DFT results

Crystal	Symmetry	Case	Method	Result
rhombohedral Ba3FeO4	R-3c, No. 167	neutral argon interstitial, 32-site supercell	DFT-HSE06	largest shift of a host atom 0.547 Å
tetragonal Co2AgAl3	P4/mmm, No. 123	(110) slab, 8.0 Å thick film	DFT-HSE06	calculated band gap 0.00 eV